With rSCAN, we obtain for the (110) face of CsCl-type cesium iodide (film 9.6 angstroms in thickness) an ionization potential (IP) of 5.16 eV. As measured, CsI (Pm-3m) has an ionisation energy of 6.45 eV (photoelectric threshold).

Calculations on the (100) face of monoclinic InGaO3 (C2/m) (film 12.7 angstroms in thickness) with DFT (PBE) yield an ionization potential (IP) of 6.60 eV.

Calculations on an ultrathin sheet of Ge1 Sb4 Sn1 Te8 (Cm) (1 ML) with HSE06@PBE (remark: doubtful) yield an ionization potential (IP) of 4.66 eV.

With PBE+D3(BJ), we obtain for an ultrathin sheet of gallium telluride (R3m) (1 ML) an ionization potential (IP) of 5.33 eV. As measured, GaTe (C2/m) has an ionisation energy of 4.95 eV.